r2SCAN+rVV10 run on methylated amorphous SiO2 with 2.8 Si-CH3/nm² and 1.4 OH/nm² (model of SiOCH), reaction O-H* + SiMe2(NMe2)2 → O-SiMe2(NMe2)* + HNMe2 (SiMe2(NMe2)2 = bis(dimethylamino)dimethylsilane), 1.45 nm² supercell (remark: one patch of a glass that a learned potential made; the slab may have a lower form) finished: H-N distance at the transition state (a bond that the reaction forms) = 1.04 Å, Si-O distance at the transition state (a bond that the reaction forms) = 2.26 Å, O-H distance at the transition state (a bond that the reaction breaks) = 1.72 Å, Si-N distance at the transition state (a bond that the reaction breaks) = 1.93 Å, lower bound on the transition state's imaginary frequency = 97 cm-1, zero-point correction to the transition-state energy (relative to the separated reactants) = 0.15 eV
r2SCAN run on alpha-aluminium oxide [R-3c], complex formed by carbon on the aluminum site and carbon on the oxygen site, charge +3, C1 symmetry, local vibrational mode: the 3rd highest of 4, shared by the defect's C and C (remark: the structure may be metastable in r2SCAN) finished: angle of the motion from the c axis (for the defect's C with the longer distance to its nearest O) = 67 degrees
r2SCAN run on amorphous oxide of In and Zn in the atomic ratio 2:1, O atom (bonded to 2 In and 2 Zn at 2.00 to 2.16 Å), no defects, quench #2 (remark: such values missed their lab check; a learned potential made the glass) finished: quadrupole coupling C_Q of ¹⁷O = -1.96 MHz, field-gradient asymmetry η = 0.46
LDA run on Pca2₁ HfO2 with 6.25% Ti on the cation sites, (111) film, biaxial strain ε = +2%, one Hf30Ti2O64 quasirandom cell, lowest-lying unconstrained +P to −P path found, 32 f.u. (remark: not checked against measurements) finished: switching barrier = 33.4 meV per formula unit
ωB97M-V/SMD//B3LYP-D4 run on hydrolytic cleavage of the silicon–oxygen bond of the SiO2 model compound Si(OSiH3)(OH)F-OSiH3 by H3O⁺ in aqueous acid, associative attack at 1 molar etchant, with 3 more water molecules included explicitly (remark: this method missed its lab check; probably too high, as the hydronium must stay beside the bond) finished: electronic energy of the reactant complex relative to the separated reactants = -31.1 kJ/mol, electronic energy of the first transition state relative to the separated reactants (Si-O forms) = -9.6 kJ/mol, electronic energy of the first intermediate relative to the separated reactants (adduct) = -18.9 kJ/mol, electronic energy of the second transition state relative to the separated reactants (2 H transfers) = 9.2 kJ/mol, electronic energy of the second intermediate relative to the separated reactants (adduct) = -1.5 kJ/mol, electronic energy of the third transition state relative to the separated reactants (Si-O breaks) = 0.5 kJ/mol
r2SCAN on r2SCAN+rVV10 geometries run on Ir(111), with a quarter layer of O in fcc hollows (2×2), Hf atom (bonded to 3 N and 5 C, and to O of the surface) of intact adsorbed HfCp(NMe2)3, coverage 0.98 per nm² finished: Bader charge of Hf (ground state) = 2.38 e, Bader charge of Hf (with the core hole, counting its charge) = 2.29 e, adsorbate's gain of Bader electrons with the core hole (which overstates the charge transfer) = 0.80
RPBE//r2SCAN+rVV10 run on non-crystalline HfF4, reaction Hf* + 4 F* + Al(CH3)3(g) → Hf vacancy + HfF3(CH3)(g) + AlF(CH3)2(g) at a top Hf atom (originally bonded to 6 F), 1.39 nm² surface cell (remark: r2SCAN+rVV10 missed its lab check on which materials etch; one site of one small amorphous model) finished: overall reaction energy per atom removed = 0.85 eV
r2SCAN run on amorphous In-Ga oxide (In:Ga = 3:1), O atom (bonded to 1 In and 2 Ga; 3.04 Å from the defect) at an O vacancy (charge 0; the missing O was bonded to 1 In and 2 Ga; nearest metals Ga at 1.6 Å, Ga at 1.9 Å, In at 2.0 Å, Ga at 3.2 Å and In at 3.2 Å) (remark: not checked against measurements; a learned potential made the glass; with the core hole its sign may differ) finished: initial-state O 1s binding-energy shift (relative to its element's mean in the defect-free film) = -0.16 eV, initial-state O 1s binding-energy shift (relative to the same atom without the defect) = -0.03 eV